Within r²SCAN, RbAsN2 (I-42d) is found to have a theoretical density of 5.04 g/cm^3, an energy above the lowest-energy combination of other phases of 370 meV/atom and a cohesion energy of 3.22 eV per atom.

Within r²SCAN, Tl2TeO3 (thallium(I) tellurite) (P-3m1) is found to have a theoretical density of 6.81 g/cm^3, an energy above the lowest-energy combination of other phases of 55 meV/atom and a cohesion energy of 3.43 eV per atom.

ZnPoF6 (R-3) was studied in r²SCAN, where its theoretical density equals 5.44 g/cm^3 and its cohesion energy equals 3.52 eV per atom.

Within r²SCAN+rVV10, Rb2Se3 (Cmc2_1) is found to have a theoretical density of 4.10 g/cm^3, an energy above the lowest-energy combination of other phases of -39 meV/atom and a cohesion energy of 2.92 eV per atom.